DD-PBE0 on r²SCAN+rVV10 geometries predicts that perovskite GdScO3 ((111) film at 0% biaxial strain, space group P21/c) (remark: not checked against measurements; functionals give different space groups; 4f levels left out) has a calculated band gap of 6.43 eV. HSE06 on r²SCAN+rVV10 geometries gives Hf0.5Zr0.5O2 in the polar orthorhombic Pca2_1 phase ((011) film, +3% biaxial strain, Hf16Zr16O64 SQS cell, homogeneous polarization switching via Pbcm with O crossing the cation planes) a calculated band gap (at the transition state) of 5.62 eV. r²SCAN gives P42/nmc tetragonal ZrO2, Na on 6.25% of cation sites, compensating O vacancies on 4.69% of O sites (stress-free, Zr30Na2O61 SQS supercell, one configuration) (remark: not checked against measurements; the tetragonal cell has distorted in this method) a calculated band gap (counting any defect levels) of 4.42 eV. HSE06 on r²SCAN+rVV10 geometries gives P42/nmc tetragonal HfO2, Tb on 6.25% of cation sites, compensating O vacancies on 1.56% of O sites (stress-free, Hf30Tb2O63 SQS supercell, one configuration) (remark: not checked against measurements; 4f levels left out) a calculated band gap (counting any defect levels) of 6.12 eV. HSE06 on r²SCAN+rVV10 geometries gives cubic rocksalt (B1) AlN with zinc and germanium substituting 25% and 25% of the cations, respectively (stress-free, Al24Zn12Ge12N48 SQS supercell, one configuration) (remark: this method missed its lab check) a calculated band gap (counting any defect levels) of 2.67 eV. LDA gives the antipolar Pbca phase of Hf0.5Zr0.5O2 with Gd substituted on 12.5% of the cation sites and 3.12% of the O sites vacant for charge compensation (film constrained in plane to the (001) net of the polar phase, biaxially strained by +2%, own lowest-energy orientation, alloy modeled by one Hf14Zr14Gd4O62 SQS) (remark: not checked against measurements; 4f levels left out) a calculated band gap (counting any defect levels) of 3.70 eV. PBEsol gives antipolar o-ZrO2 (Pbca) with 12.5% of cation sites occupied by Y and 6.25% by W (stress-free, Zr26Y4W2O64 SQS supercell, one configuration) (remark: not checked against measurements) a calculated band gap (counting any defect levels) of 2.45 eV. HSE06 on r²SCAN+rVV10 geometries gives the polar Pca2₁ phase of Hf0.75Zr0.25O2 with 6.25 cat.% Mg and compensating vacancies on 3.12% of O sites (unstressed, one Hf23Zr7Mg2O62 SQS, +P to −P along the lowest unconstrained path located, 32 f.u. switched) a calculated band gap (at the transition state) of 5.78 eV. optB86b-vdW gives a bilayer of SnSSe (Se-Sn-S from the bottom) on PtSe2 in AbC BcA stacking (sites lettered from the bottom, anions in capitals, strained to a common lattice) (remark: not checked against measurements) a calculated band gap of 0.44 eV. HSE06 on r²SCAN+rVV10 geometries gives wurtzite ZnO alloyed with Ca at 41.7% of the cation sites (no applied stress, one quasirandom Zn28Ca20O48 supercell, single-domain homogeneous reversal by way of the h-BN-type structure) a calculated band gap (at the transition state) of 3.31 eV. r²SCAN gives P21/c HfO2 with 6.25% of the cations replaced by Si and 6.25% by Sn (stress-free, Hf28Si2Sn2O64 SQS supercell, one configuration) (remark: not checked against measurements) a calculated band gap (counting any defect levels) of 4.40 eV. optB86b-vdW predicts that a bilayer of PtSSe (S-Pt-Se from the bottom) in AbC BaC stacking (registry given bottom first, anions in caps) (remark: not checked against measurements) has a calculated band gap of 0.73 eV. LDA predicts that wurtzite GaN alloyed with Zn and Ti at 16.7% and 16.7% of the cation sites, respectively ((0001) film, 0% biaxial strain, one Ga32Zn8Ti8N48 SQS) (remark: the same calculation in HSE06 missed its lab check) has a calculated band gap (counting any defect levels) of 1.28 eV. HSE06 on r²SCAN+rVV10 geometries gives the antipolar Pbca phase of Hf0.75Zr0.25O2 with Gd substituted on 6.25% of the cation sites and 1.56% of the O sites vacant for charge compensation (stress-free, Hf23Zr7Gd2O63 SQS supercell, one configuration) (remark: not checked against measurements; 4f levels left out) a calculated band gap (counting any defect levels) of 5.44 eV. LDA gives La/Sc co-substituted Sr5Ti4O13 (Ruddlesden-Popper phase, 1 La replacing Sr and 1 Sc replacing Ti in 2 f.u.) (most stable configuration found, fully relaxed cell, P1 symmetry) (remark: not checked against measurements) a calculated band gap of 1.83 eV. HSE06 on r²SCAN+rVV10 geometries gives the polar Pca2₁ phase of HfO2 with 6.25 cat.% La and compensating vacancies on 1.56% of O sites (film constrained in plane to the (001) net of the polar phase, biaxially strained by +3%, own lowest-energy orientation, alloy modeled by one Hf30La2O63 SQS) (remark: not checked against measurements) a calculated band gap (counting any defect levels) of 5.15 eV. HSE06 on r²SCAN+rVV10 geometries predicts that H-WTe2 (one layer) on a polar CuInP2S6 monolayer substrate (√3×√3 on 1×1 cells, rotated by 30°, the polar layer strained to fit, the polar layer's dipole towards H-WTe2, which lies on its side with the Cu) (remark: not checked against measurements) has a calculated band gap of 1.42 eV. HSE06 on r²SCAN+rVV10 geometries predicts that wurtzite AlN alloyed with Ca and Hf at 8.33% and 8.33% of the cation sites, respectively ((0001) film, -3% biaxial strain, one Al40Ca4Hf4N48 SQS, lowest-barrier unconstrained switching path found, 48 f.u.) has a calculated band gap (at the transition state) of 3.30 eV. PBEsol predicts that Zn0.67Mg0.33O:In with compensating cation vacancies, layered hexagonal with the layers fixed flat, cation-site fractions 4.17% In and 2.08% vacant (stress-free, Zn29Mg16In2O48 SQS supercell, one configuration) (remark: the same calculation in HSE06 missed its lab check) has a calculated band gap (counting any defect levels) of 1.21 eV. HSE06 on r²SCAN+rVV10 geometries gives the polar Pca2₁ phase of Hf0.5Zr0.5O2 with 3.12 cat.% Sr and compensating vacancies on 1.56% of O sites ((001) epitaxial film, biaxial strain of -2%, alloy modelled by one Zr16Hf15SrO63 SQS, spatially uniform switching via a tetragonal structure) a calculated band gap (at the transition state) of 5.42 eV. r²SCAN predicts that gallium and yttrium co-doped AlN, hexagonal BN-like polymorph with planarity enforced, 4.17% and 4.17% of cation sites respectively (stress-free, Al44Ga2Y2N48 SQS supercell, one configuration) (remark: the same calculation in HSE06 missed its lab check) has a calculated band gap (counting any defect levels) of 3.54 eV. LDA predicts that zinc blende AlN with Be on 8.33% of the cation sites and Si on 8.33% of the cation sites (stress-free, one quasi-random Al40Be4Si4N48 cell) (remark: the same calculation in HSE06 missed its lab check) has a calculated band gap (counting any defect levels) of 2.67 eV. HSE06 gives P42/nmc tetragonal Hf0.75Zr0.25O2, Sc on 12.5% of cation sites, compensating O vacancies on 3.12% of O sites (stress-free, Hf21Zr7Sc4O62 SQS supercell, one configuration) (remark: not checked against measurements; the tetragonal cell is distorted, and is tetragonal only on average) a calculated band gap (counting any defect levels) of 5.84 eV. HSE06 on r²SCAN+rVV10 geometries predicts that Zn0.67Mg0.33O:In with compensating cation vacancies, layered hexagonal with the layers fixed flat, cation-site fractions 8.33% In and 4.17% vacant (stress-free, Zn26Mg16In4O48 SQS supercell, one configuration) (remark: this method missed its lab check) has a calculated band gap (counting any defect levels) of 2.91 eV. HSE06 on r²SCAN+rVV10 geometries gives polar orthorhombic (Pca21) HfO2 with N on 3.12% of the anion sites and compensating vacancies on 1.56% of the O sites (Hf32O61N2 supercell in its lowest-energy orientation, clamped to the 0% biaxially strained (111) plane of the polar phase) (remark: not checked against measurements) a calculated band gap (counting any defect levels) of 4.79 eV. HSE06 on r²SCAN+rVV10 geometries predicts that the polar Pca2₁ phase of HfO2 with 3.12 cat.% Sr and 6.25 cat.% Ta (stress-free, Hf29Ta2SrO64 SQS supercell, one configuration) (remark: not checked against measurements) has a calculated band gap (counting any defect levels) of 5.29 eV. HSE06 on r²SCAN+rVV10 geometries gives the polar Pca2₁ phase of Hf0.5Zr0.5O2 with 6.25 cat.% Sc and 3.12 cat.% W (unstressed, one Zr15Hf14Sc2WO64 SQS, +P to −P along the lowest unconstrained path located, 32 f.u. switched) a calculated band gap (at the transition state) of 4.52 eV. LDA predicts that P21/c Hf0.5Zr0.5O2 with 6.25% of the cations replaced by Al and 6.25% by P (stress-free, Hf14Zr14Al2P2O64 SQS supercell, one configuration) (remark: not checked against measurements; a more distorted form of the stress-free monoclinic phase is lower) has a calculated band gap (counting any defect levels) of 3.72 eV. PBEsol gives wurtzite GaN alloyed with Sr and Hf at 8.33% and 8.33% of the cation sites, respectively (stress-free, Ga40Sr4Hf4N48 SQS supercell, one configuration) (remark: the same calculation in HSE06 missed its lab check) a calculated band gap (counting any defect levels) of 1.33 eV. HSE06 on r²SCAN+rVV10 geometries predicts that Zr-doped wurtzite ZnO with Zr on 4.17% of cation sites and charge-compensating vacancies on 4.17% of cation sites (stress-free, Zn44Zr2O48 SQS supercell, one configuration) (remark: this method missed its lab check) has a calculated band gap (counting any defect levels) of 2.29 eV. HSE06 on r²SCAN+rVV10 geometries predicts that wurtzite AlN alloyed with Ca and Hf at 16.7% and 16.7% of the cation sites, respectively (biaxially strained (-2%) (0001) film, single Al32Ca8Hf8N48 SQS, coherent polarization reversal through the layered hexagonal phase) has a calculated band gap (at the transition state) of 2.28 eV. PBEsol gives polar orthorhombic (Pca21) HfO2 with Y on 12.5% of the cation sites and compensating vacancies on 3.12% of the O sites (clamped to the polar phase's (001) plane at -2% biaxial strain, in its own lowest orientation, one quasi-random Hf28Y4O62 cell) (remark: not checked against measurements) a calculated band gap (counting any defect levels) of 3.83 eV.